crystal  symmetry  expt.  functional  energy of formation [eV/atom]
In₂Te  P-3m1, no. 164  In2Te (phase not stated): formation enthalpy -19 kcal/mol (298 K)  r²SCAN+rVV10  -0.3
Mo₂BeB  Amm2, no. 38  -  r2SCAN meta-GGA  -0.4